First-principles data

Calculations on the point defect Be_{Sb} (6-fold site) in rhombohedral Sb₄Te₃ (R3̄m, No. 166) (1 out of 16) with r2SCAN (remark: doubtful) yield a c-axis lattice parameter of 43.56 Å. With PBEsol, we obtain for trigonal BaSr₂Bi₂ (P3̄m1, No. 164) (remark: doubtful) a c-axis lattice parameter of 7.268 Å. With PBEsol, we obtain for Gd substituting for W in scheelite-type BaWO4 (I41/a) (1 in 4) a c-axis lattice parameter of 12.53 Å, a mean distance between the dopant and its 4 nearest neighbours of 2.168 Å and a volumetric strain based on volume per atom of 0.576 %. With r2SCAN, we obtain for the point defect Cl_{O} (next to 2 Ag) in orthorhombic Ba₂AgO₃ (Immm, No. 71) (1 out of 15) (remark: doubtful: two programs disagree under PBEsol) a c-axis lattice parameter of 13.52 Å. With PBEsol, we obtain for tetragonal HfZnGa₂ (P4/mmm, No. 123) (remark: doubtful) a c-axis lattice parameter of 3.955 Å. Calculations on monoclinic Sn₂GeZnO₄ (Pm, No. 6) with rVV10 (remark: doubtful) yield a c-axis lattice parameter of 9.533 Å and an angle β between the conventional lattice vectors a and c of 100.5 °. Calculations on the point defect F_{O} (next to 1 As) in rhombohedral CsCdAs₃O₆ (R3, No. 146) (8.33% F doping) with PBEsol yield a c-axis lattice parameter of 7.858 Å, a mean shortest interatomic distance from the doping site of 1.814 Å and a volumetric strain based on volume per atom of 8.458 %. Calculations on La substituting for Ba in BaCeI4 (C2/c) (1 in 4) with PBEsol (remark: doubtful) yield a c-axis lattice parameter of 7.347 Å. With r2SCAN, we obtain for trigonal Ba₃SrNb₂O₉ (P3̄m1, No. 164) (remark: doubtful: two programs disagree under PBEsol) a c-axis lattice parameter of 7.654 Å. With r2SCAN, we obtain for the point defect In_{Ga} in tetragonal CuGa₄Al (I4/mcm, No. 140) (12.5% In doping) (remark: doubtful: two programs disagree under PBEsol) a c-axis lattice parameter of 10.20 Å and a volumetric strain based on volume per atom of 4.157 %. With r²SCAN+D3(BJ), we obtain for monoclinic In₃GaSe₂S₂ (Cm, No. 8) (remark: doubtful) a c-axis lattice parameter of 9.573 Å. Calculations on spinel GeCu₂O₄ (I4₁/amd, No. 141) with r2SCAN (remark: doubtful) yield a c-axis lattice parameter of 9.772 Å. Experimentally, it has a = 5.593, c = 9.396 Å (hausmannite type, X-ray diffraction). Calculations on the point defect In_{Tl} in trigonal PdTl₂F₆ (P3̄m1, No. 164) (1 out of 6) with HSE06 (remark: doubtful: two programs disagree under PBEsol) yield a c-axis lattice parameter of 4.984 Å and a mean distance between the dopant and its 12 nearest neighbours of 3.177 Å. With HSE06, we obtain for the point defect Se_{O} (next to 2 Ti) in Ruddlesden-Popper distrontium titanate (I4/mmm, No. 139) (1 out of 20) a c-axis lattice parameter of 12.53 Å, a mean distance between the dopant and its 2 nearest neighbours of 2.408 Å and a volumetric strain based on volume per atom of 6.577 %.